DFT results

trivalent carbon defect bonded to three silicon atoms near the interface of SiO2 on the polar faces of 4H-SiC, 0.8 Å into the 4H-SiC from interface 2, the C face, (000-1), of 4H-SiC against SiO2, total charge 0, reaction: C-H → bare C + H on a nearby anion
functional: r2SCAN + harmonic transition-state theory
remark: one path at one site in one model; the products have a lower arrangement; only H's modes are counted; no tunnelling; the same calculation in HSE06 missed its lab check
factor by which the reverse reaction is faster with hydrogen than with deuterium at 125 °C: 1.3
factor by which the reverse reaction is faster with hydrogen than with deuterium at 400 °C: 1.3

near-interface In-O bond (regular, non-defective) in the Al2O3/In0.5Ga0.5As(001) stack with the cation-terminated substrate, 0.5 Å into the amorphous Al2O3 from interface 1, the upper cation-terminated (001) face of In0.5Ga0.5As against Al2O3, total charge 0, reaction: among the atoms of In-O + HF, a step that breaks In-O and F-H and forms O-H
functional: r2SCAN + harmonic transition-state theory
remark: one path at one site in one model; a more direct path may be much lower; only H's modes are counted; no tunnelling; not checked against measurements
factor by which the reverse reaction is faster with hydrogen than with deuterium at 125 °C: 1.9
factor by which the reverse reaction is faster with hydrogen than with deuterium at 400 °C: 1.5